DFT results

Compound, Space group, Case, Theory, Remark, Total arsenic spin population [electrons], Total gallium spin population [electrons], Total iridium spin population [electrons]
zinc-blende GaAs, F-43m, "Ir on Ga's site, charge 0, spin 1, about Cs symmetry", PBEsol on HSE06 geometries, the ground state is unsure, 0.84, 0.43, 0.73